First-principles data

## free-standing brookite TiO2(100) slab with 6 cation layers, indexed on a 9.2 × 5.4 × 5.1 Å cell, in-plane lattice relaxed, with areas as cut, bare
one-shot HSE06 on r2SCAN+rVV10 orbitals and geometries results
remark: not checked against measurements; one-shot gaps come out too wide in this compound; the k-mesh can miss a band edge
electron affinity E_vac − EC (avg. of both sides): 4.54 eV
calculated bandgap energy (counting any surface states): 4.29 eV